## CuRb₅Se₃ (No. 189)
PET-MAD-S 1.6 (machine-learned potential) results
average volume per atom: 40.1 Å³ per atom

## PdLi (No. 166)
WC results
near-Fermi-level density of states (DOS, window half-width ≈ 0.2 eV): 0.319 states/eV per atom
average Fermi velocity: 7.493 10⁵ m/s
Voigt–Reuss–Hill shear modulus: 34.57 GPa
Young's modulus (Voigt–Reuss–Hill average): 92.06 GPa
energy per atom referenced to the P6̄m2 structure: 3.78 meV/atom
VRH Poisson's ratio: 0.331

## PdIrGe (No. 189)
SevenNet-l3i5 (machine-learned potential) results
minimum optical phonon frequency ω_min at the Γ point (imaginary modes negative): 59.30 1/cm

## ReMoS₄ (No. 187)
optB88-vdW results
near-Fermi-level density of states (DOS, window half-width ≈ 0.2 eV): 0.569 states/eV per atom

## ordered Hg₀.₅Zn₀.₅Se₀.₅Te₀.₅ (No. 160)
PET-MAD-S 1.6+D3(BJ) (machine-learned potential) results
bulk modulus: 48 GPa

## Ni₆FeMn (No. 123)
WC results
net spin moment: 1.22 μB per atom

## Ni₃IrGe₂Si₂ (No. 6)
PET-OMat-S (machine-learned potential) results
average volume per atom: 13.6 Å³ per atom

## WC-type VN (P-6m2)
PET-OMAD-S (machine-learned potential) results
minimum optical phonon frequency ω_min at the Γ point (imaginary modes negative): 578.1 1/cm